Simulation summary

compound; space group; system; theory; remark; result
MgAl2Se4; -; sheet; GGA-PBEsol; -; ionization energy 4.93 eV
rock-salt strontium sulfide(110); -; 10.6 Å slab; TASK; -; CBM depth below vacuum 0.53 eV
Ag3SbO4; P4122; -; r²SCAN; -; volume 14.0 Å³ per atom
HgIn2PbCl4(010); C2/m, no. 12; 10.8 Å slab; HSE; -; computed E_gap 2.41 eV
A15 niobium-tin; Pm-3n, no. 223; substitutional Zr impurity at the Nb site (Zr_Nb), on 1 of 24 sublattice sites; SevenNet-0 (machine-learned potential); -; substitutional energy -0.12 eV
orthorhombic zinc tin nitride; Pna2_1, no. 33; -; HSE12s; -; computed Eg^dir 1.530 eV
SrPd2ZnGa; I-4m2, no. 119; neutral missing Zn atom (v_Zn), 25-atom supercell, referenced to the pure elements; r2SCAN+SOC; doubtful: it includes the strain energy of another functional's geometry; defect formation enthalpy ΔHf 1.19 eV
LaRhPdSi2; I-4m2, no. 119; -; GGA-PBEsol; -; density of states N(E) averaged over approximately EF ± 0.4 eV 0.701 states/eV per atom